Calculated properties

BiSrO2Cl (No. 63) / DFT-r2SCAN / c_v at 298 K: 0.299 J g⁻¹ K⁻¹
Ba2SrS3 (P-3m1) / r2SCAN+rVV10 / c_v at 298 K: 0.312 J g⁻¹ K⁻¹
Mn3Mg8O11 (No. 166) / r2SCAN+U / c_v at 298 K: 0.791 J g⁻¹ K⁻¹
RbScO2 (R-3m) / DFT-r2SCAN / c_v at 298 K: 0.515 J g⁻¹ K⁻¹
ZnYCsSe3 (No. 63) / r2SCAN+rVV10 / c_v at 298 K: 0.275 J g⁻¹ K⁻¹
ZnSrBaN2 (No. 107) / DFT-r2SCAN / c_v at 298 K: 0.344 J g⁻¹ K⁻¹
Pd4TiZr2Sb4 (No. 121) / DFT-r2SCAN / c_v at 298 K: 0.228 J g⁻¹ K⁻¹
strontianite (SrCO3) / DFT-r2SCAN / c_v at 298 K: 0.550 J g⁻¹ K⁻¹
CoLaB3O7 (No. 67) / r2SCAN+U / c_v at 298 K: 0.507 J g⁻¹ K⁻¹
Mg6GeO8 (Fm-3m) / DFT-r2SCAN / c_v at 298 K: 0.781 J g⁻¹ K⁻¹
Ba2Se3 (No. 12) / r2SCAN+rVV10 / c_v at 298 K: 0.238 J g⁻¹ K⁻¹
ScI3O9 (No. 148) / r2SCAN+rVV10 / c_v at 298 K: 0.433 J g⁻¹ K⁻¹
GaPSe2S2 (No. 1) / r2SCAN+rVV10 / c_v at 298 K: 0.408 J g⁻¹ K⁻¹
Nb2ZrZnO8 (No. 3) / DFT-r2SCAN / c_v at 298 K: 0.484 J g⁻¹ K⁻¹
SrZnS2O8 (No. 148) / DFT-r2SCAN / c_v at 298 K: 0.574 J g⁻¹ K⁻¹